Computed values

r2SCAN run on SrPd2GaAs [P4/nmm] finished: plasma frequency = 4.76 eV, rms Fermi velocity = 5.19 ×10⁵ m/s, resistivity times mean free path = 12.1 ×10⁻¹⁶ Ω m², lowest plasma frequency = 4.15 eV, highest plasma frequency = 5.04 eV, resistivity times mean free path along best axis = 10.6 ×10⁻¹⁶ Ω m²
r²SCAN+U run on CuZnNiF₆ [P4₂nm] finished: distance to the next valence band of its spin = 0.00 eV, distance to the valence top of the other spin = 0.70 eV
r2SCAN run on La₃Au₄Ge₄ [Immm] finished: absorption of a small sphere in water (400 to 700 nm) = 15 μm²/μm³, absorption of a small sphere in water (700 to 1350 nm) = 6.0 μm²/μm³
r²SCAN+rVV10 run on LaSbS₂Br₂ [P2₁/c] finished: elastic constant (C44) = 13.2 GPa, elastic constant (C55) = 13.3 GPa, elastic constant (C66) = 23.3 GPa, elastic constant (C15) = -0.9 GPa, elastic constant (C25) = 0.4 GPa, elastic constant (C35) = -0.3 GPa
r2SCAN run on Ca₂Zn₄InGa₃ [P-4m2] finished: interband ε2 (0.5 eV) = 38, interband ε2 (0.75 eV) = 25, interband ε2 (1 eV) = 15, interband ε2 (1.25 eV) = 12, interband ε2 (1.5 eV) = 14, interband ε2 (2 eV) = 20
r²SCAN+rVV10 run on Li₃PrPm₂Te₆ [C2/m] finished: formation energy = -1.53 eV per atom
r²SCAN+rVV10 run on TiSbSe₄ [C2/m] finished: mean Bader basin volume (Ti) = 9.8 Å³, mean Bader basin volume (Sb) = 18.9 Å³, mean Bader basin volume (Se) = 30.0 Å³
r2SCAN run on Rb₄Mo₅O₁₅(SeO₃)₂·2H₂O [C2] finished: mean Bader charge (Rb) = 0.91 e, mean Bader charge (Mo) = 2.78 e, mean Bader charge (H) = 0.61 e, mean Bader charge (Se) = 2.10 e, mean Bader charge (O) = -1.05 e
r2SCAN run on NaCa₂LaS₄ [P2/m] finished: energy above hull = 23 meV/atom, cohesive energy = 4.90 eV/atom, density = 3.19 g/cm³
r²SCAN+rVV10 run on Eu₃As₂S₈ [R-3c] finished: electron effective mass = 2.00 electron masses
r2SCAN run on Y₃MgRh₈ [R3m] finished: interband ε2 (0.5 eV) = 73, interband ε2 (0.75 eV) = 67, interband ε2 (1 eV) = 68, interband ε2 (1.25 eV) = 48, interband ε2 (1.5 eV) = 45, interband ε2 (2 eV) = 24
r²SCAN shifted to the HSE06 gap run on CaNb₂O(P₄O₁₃)(P₂O₇) [C2/m] finished: refractive index at long wavelengths = 1.68, electronic permittivity = 2.82, refractive index at 589 nm = 1.71, birefringence at long wavelengths = 0.063, birefringence at 589 nm = 0.071, Abbe number = 30